Computed values

| Formula | Space group | Theory | Remark | Conduction-band effective mass [m_0] |
|---|---|---|---|---|
| ReNb3S8 | R3m | DFT-r2SCAN | - | 1.43 |
| WScN3 | Pm | EV93 | - | 0.27 |
| Ga4Al3NP6 | R3m | r2SCAN+D3(BJ) | - | 0.25 |
| LaKSe2 | P63/mmc | DFT-r2SCAN | - | 0.70 |
| SrCaS2 | R-3m | TASK | - | 0.43 |
| AlLi2NaF6 | R-3 | r2SCAN+rVV10 | - | 0.64 |
| SnCd4SiO8 | F-43m | DFT-PBEsol | - | 0.20 |
| In3Ga2B2P7 | R3m | MS1 | - | 0.21 |
| Ag3ScY2O6 | C2/m | r2SCAN+D3(BJ) | - | 0.61 |
| Sc4Sr3O9 | R-3 | EV93 | - | 1.36 |
| AlPS4 | I-4 | DFT (LDA) | - | 0.87 |
| Li2MgGeSe4 | I-4 | WC | - | 0.64 |
| CaRbCsBr4 | I4mm | HLE17 | doubtful | 1.04 |
| GaBa2O3Cl | P4/nmm | WC | - | 0.35 |
| GaLiMg2S4 | I-42m | DFT-r2SCAN | - | 0.33 |
| Al4ZnCdO8 | R3m | DFT (LDA) | - | 0.33 |
| Sb4O2S2TeSe | Cm | rVV10 | doubtful | 0.27 |
| GaLuZnSe2STe | P1 | DFT-r2SCAN | doubtful | 0.78 |
| Pb4SrS5 | Immm | DFT-r2SCAN | doubtful | 0.43 |
| Na2YBiTe4 | P2/m | DFT (LDA) | doubtful | 0.18 |
| Sc2Se2Te | Immm | DFT-r2SCAN | - | 0.59 |
| SrNa2Br4 | C2/m | DFT-r2SCAN | - | 0.35 |
| WAg2Se4 | I-42m | r2SCAN+rVV10 | - | 1.23 |
| Al5InAs3Sb3 | P3m1 | DFT-r2SCAN | - | 0.12 |
| RbAlO2 | I-42d | DFT-PBEsol | - | 0.37 |
| CdHgZn2Se3Te | P1 | DFT (LDA) | doubtful: the gap is so narrow that the bands may be inverted | 0.03 |
| Hg3MnSe4 | P-42m | HISS | - | 0.09 |
| ordered PbS0.2Se0.8 | I4/mmm | SCAN | - | 0.15 |
| LiSbTe2 | R-3m | DFT-r2SCAN | - | 0.18 |
| AlIrS | Pmn21 | DFT-r2SCAN | - | 0.64 |
| Ba3AsCl3 | Pm-3m | DFT-r2SCAN | doubtful: two programs disagree under PBEsol | 0.44 |
| LiLuS2 | I41/amd | DFT (LDA) | - | 0.32 |